Crystal & Space group & Case & Method & Remark & Result \\
\hline
Nb$_{3}$Mo$_{2}$Co & P4/mmm, #123 & - & GGA-PBEsol & - & theoretical VBM–CBM gap 0.00 eV \\
U$_{2}$N$_{2}$ICl & P4mm, #99 & - & r²SCAN & doubtful: it includes the strain energy of another functional's geometry & ΔH$_{mix}$ relative to UNCl (P4/nmm) and UNI (P4/nmm) 6.675 meV atom⁻¹ \\
BaGeOsO6 & P312 & - & GGA-PBEsol & - & DOS within ~0.2 eV of E$_{F}$ 0.536 states/eV per atom; Voigt–Reuss–Hill shear modulus 34.41 GPa; Hill-averaged Young's modulus 91.94 GPa; elastic stiffness coefficient c$_{11}$ 212.2 GPa; elastic stiffness coefficient c$_{12}$ 116.4 GPa; elastic stiffness coefficient c$_{13}$ 50.51 GPa \\
Pt$_{2}$Se$_{3}$Te & P2/m, #10 & substitutional bromine impurity at the tellurium site, 1 in 4 & rev-vdW-DF2 & - & DOS within ~0.4 eV of E$_{F}$ 0.344 states/eV per atom \\
In$_{3}$AlAs$_{4}$ & R$\bar{3}$m, #166 & - & HISS & - & DOS within ~0.4 eV of E$_{F}$ 0.370 states/eV per atom \\
GaAl$_{4}$N$_{5}$ & I4/m, #87 & - & HSE & - & theoretical widest gap in the density of states around E$_{F}$ 4.825 eV; theoretical occupied-unoccupied gap 4.825 eV \\
Mg7Pd2Ag & P3m1 & (11-20) surface, 6.9 Å film & MACE-MPA-0 (machine-learned potential) & doubtful: the cell's symmetry or starting geometry may have kept it from a lower structure & specific surface energy 0.71 J m-2 \\
Cu2FeSnS4 & I-42m & - & HSE & not the ground state & net magnetization 0.50 μB per atom \\
ZnInGeAs$_{3}$ & Cm, #8 & substitutional copper impurity at the zinc site, 1 in 6 & r2SCAN+SOC & doubtful: it includes the strain energy of another functional's geometry & substitutional energy 0.97 eV \\
Fe$_{4}$CoAl$_{2}$ & R$\bar{3}$m, #166 & - & PBEsol+DMFT & - & maximum long-time d-shell magnetic moment in the paramagnetic phase 1.846 Bohr magnetons; largest instantaneous d-electron local moment 2.347 Bohr magnetons \\
A15 Cr$_{3}$Si & - & substitutional iron impurity at the silicon site, 1 in 8 & GGA-PBEsol & - & substitutional energy 1.95 eV \\
Pt8Ni & I4/mmm & (100) surface, 8.2 Å film & GGA-PBEsol & - & work function φ 5.40 eV \\
SnBiSe & P3m1, #156 & - & SCAN & doubtful: the gap is so narrow that the bands may be crossed or inverted & theoretical VBM–CBM gap 0.12 eV \\
orthorhombic HgO & - & substitutional manganese impurity at the mercury site, 1 in 16 & HSE & doubtful: it includes the strain energy of another functional's geometry & substitutional energy -1.97 eV \\
BaSr$_{2}$GaO$_{4}$F & I4/mcm, #140 & substitutional lead impurity at the gallium site, 1 in 4 & vdW-DF-cx & - & theoretical occupied-unoccupied gap 0.268 eV \\
Y$_{2}$CrCo$_{2}$Al & C2/m, #12 & - & GGA-PBEsol & - & formation enthalpy -0.12 eV/atom \\
Ba3Pt7Ga2 & C2/m & Au substituting for Pt (6-fold site), 1 in 21 & BEEF-vdW & - & DOS within ~0.4 eV of E$_{F}$ 0.379 states/eV per atom \\
HfSe & P6$_{3}$/mmc, #194 & neutral hafnium monovacancy, 36-atom cell & HSE & - & DOS within ~0.4 eV of E$_{F}$ 0.280 states/eV per atom \\
CsMnBr3 & P63/mmc & (10-10) surface, 6.5 Å film & r²SCAN & not the ground state & electron affinity χ 2.62 eV \\
YZr$_{5}$Zn$_{6}$ & Immm, #71 & (001) surface plane, 7.1 Å film & HISS & - & theoretical VBM–CBM gap 0.00 eV \\
MgPtAgGa & F$\bar{4}$3m, #216 & (110) surface plane, 4.5 Å film & GGA-PBEsol & - & specific surface energy 0.95 J m-2 \\
AlB2-type NbB$_{2}$ & P6/mmm, #191 & neutral interstitial carbon, 24-atom cell & r²SCAN & - & largest host-atom relaxation distance 0.193 angstrom \\
ZrCoSi & Pnma, #62 & (010) surface plane, 7.6 Å film & r2SCAN+rVV10 & - & DOS within ~0.2 eV of E$_{F}$ 0.782 states/eV per atom \\
Ca$_{4}$AuAg$_{2}$ & R$\bar{3}$m, #166 & neutral calcium monovacancy (5-fold site), 28-atom cell & r2SCAN+SOC & - & DOS within ~0.4 eV of E$_{F}$ 0.627 states/eV per atom \\